Calculations on the point defect P_In[0] (next to 3 N and 1 P) in In2NP (space group P3m1, #156) (36-atom cell) with r²SCAN yield an electronic DOS in a window of about ±0.4 eV centered on the Fermi energy of 0.123 states/eV per atom.
With PBEsol, we obtain for cubic EuF2 (remark: doubtful) an electronic DOS in a window of about ±0.4 eV centered on the Fermi energy of 0.353 states/eV per atom and a spin polarisation near the Fermi level of 92.33 %.
With LDA, we obtain for the point defect N_C (next to 4 Sn) in Sn2Si3C4Ge (space group Cm, #8) (1 in 12) an electronic DOS in a window of about ±0.4 eV centered on the Fermi energy of 0.154 states/eV per atom.
With PBEsol, we obtain for YNi2 (space group Fd-3m) an electronic DOS in a window of about ±0.4 eV centered on the Fermi energy of 0.660 states/eV per atom.